Computed values

Q: What does PET-OMat-S (machine-learned potential) give for lead replacing antimony (Pb_Sb) (6-fold site) in monoclinic CaSb2 (space group P21/m, no. 11) (site fraction 1/16)?
A: The substitution energy is 0.3 eV.

Task: estimate the DFT (r2SCAN) result for tellurium replacing antimony (Te_Sb) (next to 2 Al and 2 Ga) in monoclinic Ga3AlP2Sb2 (space group Cm, no. 8) (site fraction 1/8) (remark: doubtful).
Answer: substitution energy 0.1 eV

Task: estimate the DFT (LDA) result for silicon replacing gallium (Si_Ga) (next to 3 As and 1 P) in trigonal GaAlPAs (space group P3m1, no. 156) (site fraction 1/8) (remark: doubtful: it includes the strain energy of another functional's geometry).
Answer: substitution energy 1.2 eV

Q: What does vdW-DF-cx give for Ni substituting for Cr in W2MoCrN4 (space group P-3m1) (1 in 4) (remark: doubtful: it includes the strain energy of another functional's geometry)?
A: The substitution energy is 1.3 eV.

Task: estimate the DFT-PBEsol result for zinc replacing aluminum (Zn_Al) in V2AlC MAX phase (space group P63/mmc, no. 194) (site fraction 1/8) (remark: doubtful: it includes the strain energy of another functional's geometry).
Answer: substitution energy 0.6 eV

Q: What does PBE+D3(BJ) give for indium replacing germanium (In_Ge) (site 1 of 2) in monoclinic Ge2SiN4 (space group Cc, no. 9) (site fraction 1/8) (remark: doubtful: it includes the strain energy of another functional's geometry)?
A: The substitution energy is 2.0 eV.

Task: estimate the AM05 result for Al substituting for Ge (site 1 of 4) in Sn3Ge4SeTe6 (space group Cm) (1 in 12) (remark: doubtful: it includes the strain energy of another functional's geometry).
Answer: substitution energy 0.1 eV

Task: estimate the DFT (LDA) result for aluminum replacing carbon (Al_C) in tetragonal Ge5C (space group I-4m2, no. 119) (site fraction 1/5) (remark: doubtful: it includes the strain energy of another functional's geometry).
Answer: substitution energy -3.1 eV

Q: What does DFT (r2SCAN) give for chlorine replacing carbon (Cl_C) in monoclinic Hf3CN2 (space group C2/m, no. 12) (site fraction 1/5) (remark: doubtful)?
A: The substitution energy is 3.6 eV.

Task: estimate the DFT (LDA) result for phosphorus replacing carbon (P_C) (4-fold site) in orthorhombic SnSi2C3 (space group Imm2, no. 44) (site fraction 1/15) (remark: doubtful: it includes the strain energy of another functional's geometry).
Answer: substitution energy 1.5 eV

Q: What does DFT-PBE give for nitrogen replacing oxygen (N_O) (site 4 of 10) in monoclinic LaYGeO5 (space group Pc, no. 7) (site fraction 1/20)?
A: The substitution energy is 4.8 eV.

Task: estimate the DFT (r2SCAN) result for tin replacing aluminum (Sn_Al) in trigonal Ga2AlAsSb2 (space group P3m1, no. 156) (site fraction 1/4) (remark: doubtful).
Answer: substitution energy 1.2 eV